Simulation summary

boron replacing a dangling-bond carbon atom back-bonded to three silicon atoms close to the interface of SiO₂ with the polar surfaces of 4H-SiC, 1.0 Å from the SiO₂/4H-SiC(0001̄) C-face interface (interface 2), on the 4H-SiC side by TASK (remark: one site in one model; the same calculation in HSE06 missed its lab check) -> ε(+1/0) − E_VBM, 4H-SiC 0.00 eV, ε(0/-1) − E_VBM, 4H-SiC 1.89 eV